Simulation summary

compound, space group, theory, remark, energy of mixing from Zr5IrGa2 and V5IrGa2 in the I4/mmm structure [meV/atom]
Ga2IrVZr4, I4/mmm, DFT-HSE06, doubtful: it includes the strain energy of another functional's geometry, -100.5